Pb1 Te1 Y2 [P4/mmm, tetragonal]
functional: r2SCAN+rVV10
volumetric mass density: 7.13 g/cm3
decomposition energy (negative if stable): 18 meV per atom
E_coh: 4.78 eV/atom
DOS at the Fermi level: 0.25 per eV per atom

LaZnAl3 [I4mm]
functional: r²SCAN
volumetric mass density: 4.67 g/cm3
decomposition energy (negative if stable): -17 meV per atom
E_coh: 3.71 eV/atom
DOS at the Fermi level: 0.28 per eV per atom

Fe7 Ga1 [I4/mmm, tetragonal]
functional: r2SCAN+DMFT at 600 K with a fixed double counting, paramagnetic, with an assumed rate for phonons
ρ_DMFT(600 K): 120 uOhm cm
Seebeck coefficient S at T = 600 K from dynamical mean-field theory: -4.1 uV/K

Ca3 Zn1 [Cmcm, orthorhombic]
functional: r²SCAN
mean atomic volume: 34.3 Å³ per atom

Mo1 Pt4 [I4/m, tetragonal]
functional: r²SCAN
mean atomic volume: 15.2 Å³ per atom

F11 Li4 O1 V3 [P1, triclinic]
functional: r2SCAN+U
formation energy from the elements: -3.12 eV/atom

MgTi3O [Cmcm]
functional: r²SCAN
K0: 112 GPa

lithium niobite (LiNbO2)
functional: DD-RSH-CAM with spin-orbit coupling
calculated band gap: 2.52 eV

Be5Te3Se2 [C2]
functional: r2SCAN+rVV10
formation energy from the elements: -0.63 eV/atom

La2 Pb1 S4(1 1 2) slab [I-42d, tetragonal]
functional: r2SCAN+rVV10
surface energy: 0.75 J/m2

B2 Hf1 O6 Sr1(01-12) slab [R-3, rhombohedral]
functional: r²SCAN
IP: 7.52 eV

S4 Sr1 Y2 [Pnma, orthorhombic], temperature: 300
functional: HSE06
lattice thermal conductivity along the most conductive direction at room temperature from the Boltzmann transport equation with HSE06: 3.57 W/(m K)
κL,avg (300 K, isotopically pure, BTE, HSE06): 2.27 W/(m K)
τ_4ph⁻¹/τ_tot⁻¹ for heat-carrying phonons at room temperature (HSE06, Boltzmann equation): 12.4 %
phonon mean free path at 50% cumulative lattice thermal conductivity at room temperature (BTE, HSE06): 22.9 nm
aa component of the lattice thermal conductivity tensor at room temperature (phonon Boltzmann equation, DFT-HSE06): 1.34 W/(m K)
phononic thermal conductivity κph parallel to the crystallographic b axis at room temperature from the BTE at the HSE06 level: 3.57 W/(m K)